DFT results

crystal & space group & system & theory & remark & result \\
\hline
LaInPO & R-3m & at 600 K & r2SCAN meta-GGA & - & lattice thermal conductivity κ$_{L}$ of an individual 100 nm crystallite along the a axis 3.1 W m⁻¹ K⁻¹; lattice thermal conductivity κ$_{L}$ of an individual 100 nm crystallite along the b axis 3.1 W m⁻¹ K⁻¹; lattice thermal conductivity along the c axis within a single 100 nm grain 1.7 W m⁻¹ K⁻¹ \\
Sn$_{4}$Ca$_{3}$SrO$_{12}$ & No. 6 & - & r2SCAN meta-GGA & without LO-TO splitting & highest-frequency Γ mode without LO–TO splitting 731 cm⁻¹ \\
V$_{2}$CaO$_{2}$F$_{8}$ & No. 12 & - & r2SCAN+rVV10 & has imaginary modes; without LO-TO splitting & highest-frequency Γ mode without LO–TO splitting 1129 cm⁻¹ \\
MnNiP$_{2}$O$_{7}$ & No. 5 & - & r2SCAN+U & - & r.m.s. amplitude of vibration of nickel parallel to the a axis at 298 K 0.082 angstrom; u$_{rms}$(Ni) along b at 298 K 0.071 angstrom; Ni c-axis RMS displacement at 298 K 0.077 angstrom; r.m.s. amplitude of vibration of manganese parallel to the a axis at 298 K 0.116 angstrom; u$_{rms}$(Mn) along b at 298 K 0.075 angstrom; Mn c-axis RMS displacement at 298 K 0.119 angstrom \\